First-principles data

amorphous InGaZnO₄, Zn atom (bonded to 4 O; 3.32 Å from the defect) at an O vacancy (charge +2; the missing O was bonded to 2 In, 1 Ga and 1 Zn; nearest metals In at 2.3 Å, Zn at 2.4 Å, In at 2.5 Å, Ga at 2.8 Å and Zn at 3.3 Å)
functional: HSE06 on r2SCAN geometries
remark: such values missed their lab check; a learned potential made the glass; the sign means little, as η is near 1
⁶⁷Zn quadrupolar coupling constant C_Q: -23.0 MHz